DFT results

A-type lanthana, copper on the lanthanum site (Cu_La), charge -1, spin 1/2, about Cs symmetry, nucleus: La with 7 O at 2.34 to 2.94 Å, 5.01 Å from the atom with the most spin | PBEsol on HSE06 geometries (remark: hardly checked against measurements for such a metal; the isotropic part lacks core polarization) | ¹³⁹La isotropic hyperfine coupling constant 10.6 MHz | lanthanum-139 axial hyperfine parameter b (with A∥ = a + 2b) 3.60 MHz